Computed values

formula  method  remark  result
fcc Cu (111)/trigonal CaI₂ (0001) stack  r²SCAN+rVV10  this method failed a lab check: work of separation  work of separation 0.362 J/m²
TiO₂ (112) [I4₁/amd]/cubic GaAs (110) stack  r²SCAN+rVV10  -  work of separation 0.479 J/m²; shortest distance across 1.86 Å; interface dipole 0.147 eV
Sn (100)/Al-terminated Ta₂AlC (0001) (211 MAX type) stack  r²SCAN+rVV10  -  work of separation 1.83 J/m²; work of adhesion (at most twice the metal's surface energy) 1.19 J/m²; contact angle 0 degrees; spacing 2.50 Å
fcc Al (111)/rhombohedral TlBiS₂ (0001) stack  r²SCAN+rVV10  this method failed a lab check: work of separation  work of separation 0.355 J/m²
F-43m HfPdSn(100) on Pm-3m SrTiO3(100)  r²SCAN+rVV10  -  work of separation 1.50 J/m²; shortest distance across 2.04 Å; interface dipole 0.409 eV
rhombohedral CdCN₂ (011̄2)/rhombohedral Al₂O₃ (011̄2) stack  r²SCAN+rVV10  -  work of separation 0.974 J/m²; shortest distance across 1.98 Å; interface dipole -0.651 eV
orthorhombic SrZrO₃ (010)/tetragonal AlInP₂ (100) [zincblende (110)] stack, lattice match 4  r²SCAN+rVV10  -  work of separation 1.36 J/m²; shortest distance across 1.79 Å; interface dipole -2.35 eV
rock-salt LiI (110)/tetragonal CuGaSe₂ (101) stack  r²SCAN+rVV10  -  work of separation 0.470 J/m²; shortest distance across 2.47 Å; interface dipole -0.438 eV